Calculated properties

r²SCAN+rVV10 gives the reaction Al* + F* + HBr(g) → AlBr* + HF(g) at a top Al atom (originally bonded to 2 O and 2 F) on F-covered amorphous Al₂O₃ (7.2 F atoms/nm²) (1.11 nm² surface cell) (remark: not checked against measurements; one patch of a glass that a learned potential made; the surface is metastable, as it has a lower form) a ΔE of ligand uptake of 0.25 eV.
r²SCAN+rVV10 gives the reaction Zr(NMe2)* + F* + Ga(NMe2)3(g) → Zr(NMe2)2* + GaF(NMe2)2(g) at a top Zr atom (originally bonded to already come out onto the surface, 6.4 Å from its site, and has 6 F) on fluorinated monoclinic ZrO2(-111), with 18.0 F per nm² (in a rebuilt form of the surface, 1.33 nm² cell) (remark: not checked against measurements; includes a rearrangement of the surface; the surface has many rebuilt forms, and lower ones may exist; the surface is metastable, as it has a lower form) a ΔE of ligand uptake of 0.21 eV.
rev-vdW-DF2//r²SCAN+rVV10 gives the reaction Al(CH3)2* + F* + CH4(g) → Al(CH3)3* + HF(g) at a top Al atom (originally bonded to 5 F) on alpha-AlF₃(11-20) (1.39 nm² surface cell) (remark: not checked against measurements; a state may be metastable; includes a rearrangement of the surface) a ΔE of ligand uptake of 2.54 eV.
rev-vdW-DF2//r²SCAN+rVV10 gives the reaction Hf(PMe3)* + PMe3(g) → Hf(PMe3)2* at a top Hf atom (originally bonded to 5 F and 1 O) on amorphous HfO2 with 6.7 F per nm² (1.19 nm² cell) (remark: not checked against measurements; a state may be metastable; crowded by its periodic images; one patch of a glass that a learned potential made; the surface is metastable, as it has a lower form) a ΔE of ligand uptake of -0.36 eV.
r²SCAN+rVV10 predicts that the reaction Hf* + F* + HCOOH(g) → Hf(HCOO)* + HF(g) at a top Hf atom (originally bonded to 6 F) on glassy HfF₄ (1.39 nm² surface cell) (remark: not checked against measurements; one site of one small amorphous model) has a ΔE of ligand uptake of -0.37 eV.
ωB97M-V//r²SCAN+rVV10 predicts that the reaction Hf(CH3)2* + F* + CH4(g) → Hf(CH3)3* + HF(g) at a top Hf atom (originally bonded to 6 F) on (100) HfF₄ (1.52 nm² surface cell) (remark: not checked against measurements) has a ΔE of ligand uptake of 3.09 eV.
rev-vdW-DF2//r²SCAN+rVV10 predicts that the reaction La* + F* + SiH4(g) → LaH* + SiH3F(g) at a top La atom (originally bonded to 9 F) on (0001) LaF₃ (1.33 nm² surface cell) (remark: not checked against measurements) has a ΔE of ligand uptake of 1.05 eV.